orthorhombic CaSc2S4 (Pnma, #62); hybrid DFT (HSE06); electronic permittivity: 6.19; refractive index: 2.49; birefringence: 0.090; reflectance below the gap: 0.182; electronic polarisability: 22.0 Å³ per formula unit
tetragonal Ba2OSe (P4/nmm, #129); r2SCAN and r2SCAN+rVV10; electronic permittivity: 4.51; ionic permittivity: 13.9; refractive index: 2.12; birefringence: 0.043; reflectance below the gap: 0.129; electronic polarisability: 15.0 Å³ per formula unit